ordered InSb0.25As0.75 (P-43m) was studied in r2SCAN+rVV10, where its formation energy equals -0.30 eV per atom. Li2Tl2HfSe4 (P42/nnm) was studied in r2SCAN+rVV10, where its formation energy equals -1.05 eV per atom.